DFT results

According to CCSD(T)//PBE0-D3(BJ), the gas-phase reaction MoMe6 → MoMe5 + Me has a bond dissociation enthalpy at 298 K of 113.7 kJ/mol.

At the HISS level, N-decorated O vacancy near the interface of amorphous SiO2 on amorphous InGaZnO4 (0.3 Å into the amorphous SiO2 from interface 1) (remark: one site in one model; includes a wider rearrangement of the stack; not checked against measurements) shows a binding energy (positive if bound) relative to a free N atom (charge +1 before and after) of 4.55 eV and a binding energy (positive if bound) relative to a free N atom (Fermi level at the CBM of amorphous InGaZnO4) of 5.94 eV.

At the rev-vdW-DF2//r2SCAN+rVV10 level, the reaction SbH3(g) → SbH2* + H* (dissociative adsorption) at two top atoms that surface each other across a trough (bare Si and bare Si) on otherwise H-terminated Si(110) (1.25 nm² cell) (remark: not checked against measurements) shows a reaction energy (from the separated reactants to the product) of -2.66 eV.

According to RPBE ΔSCF on r2SCAN+rVV10 geometries, a Cl atom (bonded to Si; one of 3 alike) of intact adsorbed Si2Cl6 on (2×2)-O/Ru(0001) (0.25 ML, hcp hollow) (coverage 0.99 per nm²) (remark: not checked against measurements; at best metastable, as a reacted form is lower) has a core-level Cl 2p3/2 binding-energy shift (relative to Cl bonded to Si in gaseous Si2Cl6, after adding the adsorbate-free surface's work function) of -2.17 eV.

According to a mean-field microkinetic model on r2SCAN+rVV10//rev-vdW-DF2 (worse than guessing on published processes), thermal ALD of Mo on Mo(110) from MoO2F2, then chd (doses: 10 Pa for 2 s then 100 Pa for 10 s, with 5 s purges, chd: 1,3-cyclohexadiene) (remark: this model missed its lab check; saturation is unsure, as dense layers rebuild the surface; no growth of Mo; that may be false, as this functional puts deposition too far uphill) has a net Mo growth per cycle (100 °C) of 0.00 atoms/nm².

According to r²SCAN, ZnO (P63mc) with Zr on 2.08% of the Zn sites (8.8×10²⁰ cm⁻³) (periodic array of neutral dopants, at the undoped r2SCAN lattice, no spin-orbit coupling) (remark: not checked against measurements) has a mean energy of the Zr d level in the conduction band (above the valence band edge) of 4.15 eV, a bottom of the Zr d level in the conduction band (above the valence band edge) of 4.11 eV, a top of the Zr d level in the conduction band (above the valence band edge) of 4.18 eV, a filling of the Zr d level in the conduction band of 0.0 % and a share on Zr of the Zr d level in the conduction band of 67 %.

At the rev-vdW-DF2 level, AlFI(ads) on CoAl(110) with Al/Co termination (remark: a bond is so stretched that an adsorbate may be little more than its pieces; some starts fell apart, so it may be short-lived) shows a shortest bond from adsorbate Al to surface Co of 2.23 Å, a shortest bond from adsorbate Al to surface Al of 2.81 Å, a shortest bond from adsorbate I to surface Co of 2.57 Å, a shortest bond from adsorbate I to surface Al of 3.04 Å and a Al-F bond length within the adsorbate of 1.66 Å.

According to harmonic transition-state theory on r2SCAN+rVV10//rev-vdW-DF2, Ta(NH2)Cl2_ads → Ta(HCl)(NH)Cl_ads on TaN(10-11) (ε phase, N surface termination) (remark: the same calculation in rev-vdW-DF2 missed its lab check on barriers) has a log10 of the forward rate constant in s⁻¹ (200 °C) of -13.5, a log10 of the forward rate constant in s⁻¹ (300 °C) of -8.7, a log10 of the forward rate constant in s⁻¹ (400 °C) of -5.3 and a log10 of the backward rate constant in s⁻¹ (300 °C) of 4.2.

At the DD-RSH-CAM level, F at an interstitial site in zinc-blende aluminium phosphide [F-43m, No. 216] (remark: a lower state may be missing; this method missed its lab check) shows a transition level above valence band (+1/-1) of 0.89 eV and a transition level below conduction band (+1/-1) of 1.60 eV.

According to transition-state theory on ωB97M-V//PBE0-D3(BJ) with Lindemann falloff, the gas-phase reaction AlH2I → AlI + H2 (remark: this method missed its lab check on main-group rates; the program warned about an electronic state) has a log10 of the rate constant in s⁻¹ (300 °C, in 100 Pa of N2) of -15.8.

At the ωB97M-V/C-PCM//B3LYP-D4 level, aq. HO2⁻ oxidation of SiH3-SnH3 (Si-Sn bond, cluster model for SiGeSn) (3 further explicit waters, etchant at 1 mol/L, multistep oxidation) (remark: this method missed its lab check) shows a Gibbs energy barrier at 25 °C (largest rise from the reactants or any minimum reached first) of 30.3 kJ/mol and a log10 of the Eyring rate per bond in s⁻¹ (25 °C, 1 mol/L of etchant) of 7.5.

At the B2GP-PLYP-D3(BJ)//ωB97X-D3(BJ) level, the gas-phase dissociative ionization e⁻ + GaMe2(SiMe3) → GaMe(SiMe3)⁺ + CH3 + 2 e⁻ (remark: not checked against measurements) shows a thermochemical threshold energy at 0 K of 8.47 eV.

According to LC-ωPBE-D3(BJ)/SMD//B3LYP-D4, aqueous Si-Si bond oxidation by H2O2 with added NH3 in the Si(SiH3)F2-SiH3 cluster used to model silicon (3 further explicit waters, etchant at 1 mol/L, its parts already together, multistep oxidation) (remark: this method missed its lab check) has a Gibbs energy barrier at 25 °C (largest rise from the reactants or any minimum reached first) of 50.0 kJ/mol and a log10 of the Eyring rate per bond in s⁻¹ (25 °C, 1 mol/L of preassociated etchant) of 4.0.

At the PBEsol + transition-state theory with r2SCAN vibrations level, ScSi [Cmcm] (0.2 at.% excess Sc) (remark: the same calculation in r2SCAN missed its lab check on diffusion in compounds; a lower path may exist) shows a Arrhenius activation energy at 300 °C of the net-transport (not tracer) diffusivity of Si (along b) of 3.68 eV, a log10 of the net-transport (not tracer) diffusivity of Si in cm²/s at 100 °C (along b) of -51.3, a log10 of the net-transport (not tracer) diffusivity of Si in cm²/s at 300 °C (along b) of -34.0 and a log10 of the net-transport (not tracer) diffusivity of Si in cm²/s at 400 °C (along b) of -29.2.

According to ωB97M-V//r2SCAN+rVV10, the reaction Al* + 3 F* + 2 HCl(g) → Al vacancy + AlFCl2(g) + 2 HF(g) at a top Al atom (originally bonded to 5 F) on α-AlF3(01-12) at the pentacoordinated surface site (1.92 nm² cell) (remark: r2SCAN+rVV10 missed its lab check on which materials etch) has an overall reaction energy per atom removed of 5.89 eV.

At the transition-state theory on rev-vdW-DF2//r2SCAN+rVV10 level, the reaction WF5* + H2 → WHF4* + HF on amorphous SiO2 with 4.1 OH per nm², carrying the product of O-H* + WF6 → O-WF5* + HF (1.45 nm² cell, gas at 10 Pa) (remark: not checked against measurements; one patch of a glass that a learned potential made; the reference surface relaxed to a lower form; the slab has a lower form) shows a log10 of the net rate per site in s⁻¹, ignoring competing reactions (150 °C) of -17.8, a log10 of the net rate per site in s⁻¹, ignoring competing reactions (250 °C) of -14.0, a log10 of the net rate per site in s⁻¹, ignoring competing reactions (350 °C) of -11.4 and a log10 of the net rate per site in s⁻¹, ignoring competing reactions (450 °C) of -9.5.

At the r2SCAN+rVV10 level, the etch step Br2(g) → Br (on 1 O) + Br (on 1 Ti) (Br2 breaking its Br-Br bond) on bare anatase TiO2(101) (1.16 nm² cell) (remark: so low a frequency is only rough) shows a lower bound on the transition state's imaginary frequency of 79 cm-1.

At the ωB97X-D3(BJ) level, the transition state of the gas-phase ligand exchange MoH2Cp2 + SiH3N(CH3)2 → MoH(N(CH3)2)Cp2 + SiH4 (singlet path) shows a magnitude of the imaginary frequency of 520 cm-1, a Mo-Si distance (additional bond between the two reactants) of 3.48 Å, a Mo-Si Mayer bond order (additional bond between the two reactants) of 0.14 and a total Hirshfeld charge on the first reactant's atoms of 0.34 e.

According to HSE06, an O vacancy (charge +1; the missing O was bonded to 1 In, 1 Ga and 1 Zn; nearest metals In at 1.9 Å, Zn at 2.3 Å, Ga at 2.6 Å, In at 3.0 Å and In at 3.2 Å) in amorphous indium gallium zinc oxide with an atomic ratio of In:Ga:Zn = 2:3:1 (remark: not checked against measurements; a learned potential made the glass) has an energy relative to the mean of the two neighbouring charge states (positive if this form is never stable) of 0.22 eV.

According to r2SCAN+rVV10, a rearranged configuration of the OH-covered amorphous InGaZnO4 surface after exchange of 3.4 OH groups per nm² for Cl (1.16 nm² cell) (remark: a rebuilt layer, which a real surface needn't reach; one patch of a glass that a learned potential made) has a highest occupied level of the slab's upper half (relative to vacuum) of -7.13 eV and a lowest unoccupied level of the slab's upper half (relative to vacuum) of -4.95 eV.

According to HSE06-D3(BJ)//r2SCAN+rVV10, an inhibitor layer of bis(dimethylamino)dimethylsilane (bound by SiMe2(NMe2)2 + H* → SiC4H12N* + C2H7N) on β-phase Si3N4(0001) covered by 6.0 OH and 6.0 NH per nm² (1.50 nm² cell) (remark: r2SCAN+rVV10 missed its lab check on layers' densities and losses; the slab has a lower form) has a reaction energy per added molecule (from 0 to 0.7 per nm²) of -1.25 eV, a reaction energy per added molecule (from 0.7 to 1.3 per nm²) of -1.19 eV, a reaction energy per added molecule (from 1.3 to 2 per nm²) of -1.23 eV and a reaction energy per added molecule (from 2 to 2.7 per nm²) of 0.17 eV.

At the B2GP-PLYP-D3(BJ)//ωB97X-D3(BJ) level, the gas-phase DEA pathway from Ta(SiCl3)Cl4 to the fragment anion SiCl3⁻ and its neutral counterpart TaCl4 (remark: not checked against measurements) shows a thermochemical threshold energy at 0 K of -0.65 eV.

According to r2SCAN+rVV10, tetragonal (P42/nmc) Hf0.5Zr0.5O2 with N on 3.12% of the anion sites and compensating vacancies on 1.56% of the O sites (clamped to the polar phase's (001) plane at 0% biaxial strain, in its own lowest orientation, one quasi-random Hf16Zr16O61N2 cell) (remark: the tetragonal cell is distorted, and is tetragonal only on average) has an effective coordination number of Hf of 6.4, a mean bond length of Hf of 2.127 Å, an effective coordination number of Zr of 6.4, a mean bond length of Zr of 2.150 Å, an effective coordination number of O of 3.2 and a mean bond length of O of 2.137 Å.

According to r²SCAN, fluorine incorporated in place of oxygen in an amorphous In-Zn-O network (In-to-Zn ratio of 1 to 2) (at an O site originally bonded to Zn at 1.93 Å, Zn at 2.07 Å, Zn at 2.07 Å, Zn at 2.15 Å, Zn at 2.16 Å, Fermi level at the conduction band minimum, against ½F2 and ½O2) (remark: a learned potential made the glass; not checked against measurements; one site in one model) has a formation energy (charge +1) of -1.35 eV.

According to PBE0-D3(BJ), gaseous PdMe2(tmeda) (tmeda: tetramethylethylenediamine) has a dipole moment of 6.43 D, a HOMO energy of -5.11 eV, a computed HOMO-LUMO gap of 4.67 eV, a zero-point energy of 784.1 kJ/mol, a standard entropy at 298 K of 508 J/(mol K) and a harmonic wavenumber of the strongest infrared band of 2996 cm-1.

At the r²SCAN level, an In atom (bonded to 6 O; 3.78 Å from the defect) at an O vacancy holding two H (charge 0; as two H on metals; the missing O was bonded to 1 In, 1 Ga and 1 Zn; nearest metals Zn at 1.5 Å, Ga at 2.0 Å, In at 2.2 Å, Ga at 2.8 Å and Zn at 3.7 Å) in amorphous In-Ga-Zn oxide (In:Ga:Zn = 2:1:1) (remark: not checked against measurements; a learned potential made the glass; with the core hole its sign may differ) shows an initial-state In 1s binding-energy shift (relative to its element's mean in the defect-free film) of -0.43 eV and an initial-state In 1s binding-energy shift (relative to the same atom without the defect) of -0.28 eV.

According to CCSD(T)//ωB97X-D3(BJ), the gas-phase dissociative ionization e⁻ + CF3OCF=CF2 → CF2CFO⁺ + CF3 + 2 e⁻ (parent molecule: perfluoro(methyl vinyl ether)) has a thermochemical threshold energy at 0 K of 11.96 eV.

According to LAK on r2SCAN+rVV10 geometries, the 2H polytype of MoSe2 (P63/mmc) with tantalum replacing 12.5% of the molybdenum (2.0×10²¹ dopant atoms per cm³) (bulk layered crystal, periodic array of neutral dopants, at the undoped r2SCAN+rVV10 lattice, no spin-orbit coupling) (remark: not checked against measurements) has a shift of the valence band edge on doping (aligned at the host's cores) of 0.190 eV, a spectral weight kept by the valence band edge of 90 %, a share of the valence band edge on Ta of 8.3 %, a spin splitting of the valence band edge (minority minus majority) of 0.066 eV, a shift of the conduction band edge on doping (aligned at the host's cores) of 0.099 eV and a spectral weight kept by the conduction band edge of 92 %.

According to r²SCAN, an O atom (bonded to 2 In and 1 Zn; 3.88 Å from the defect) at interstitial H (charge -1; as a hydroxyl; nearest metals Zn at 2.3 Å, Zn at 2.4 Å, Zn at 2.5 Å, In at 2.5 Å and Zn at 2.7 Å) in amorphous indium gallium zinc oxide with an atomic ratio of In:Ga:Zn = 2:1:3 (remark: not checked against measurements; a learned potential made the glass; it may ionize in a larger cell; metals trap two of the electrons, and in HSE06 such forms are almost never as stable as charge +1; includes a lasting rearrangement of the glass; without the cell's charged background, about 0.2 eV higher per unit of positive charge; with the core hole its sign may differ) has an initial-state O 1s binding-energy shift (relative to its element's mean in the defect-free film) of -1.29 eV and an initial-state O 1s binding-energy shift (relative to the same atom without the defect) of -0.12 eV.

According to HSE06-D3(BJ)//r2SCAN+rVV10, the etch step *Hf + *OH + HF(g) + NH3(g) → *Hf-F + H2O(g) + NH3(g) (HF turning OH into H2O, with NH3 as the proton's relay) on hydroxylated monoclinic HfO2(-111), with 2.3 terminal OH, 2.3 bridging OH and 2.3 H2O per nm² (1.31 nm² cell) (remark: not checked against measurements; a higher saddle may lie on the way; the product is barely a minimum; the saddle covers only a later part of the step; the saddle covers only part of the step) has a reverse barrier (from the adsorbed products) of 0.03 eV.

According to r2SCAN+rVV10, wurtzite Al0.67Sc0.33N doped with 8.33% Y on the cation sites ((0001) film at -2% biaxial strain, one quasi-random Al28Sc16Y4N48 cell) has a mean Bader charge of Al of 2.49 e, a mean Bader charge of Sc of 1.87 e, a mean Bader charge of Y of 1.95 e and a mean Bader charge of N of -2.24 e.

According to r2SCAN with semicore states, an O atom (bonded to 2 In and 2 Ga at 1.99 to 2.38 Å) in amorphous In-Ga-Zn oxide (In:Ga:Zn = 3:1:1) (defect-free, quenched sample 2) (remark: such values missed their lab check; a learned potential made the glass) has a quadrupole coupling C_Q of ¹⁷O of 2.92 MHz.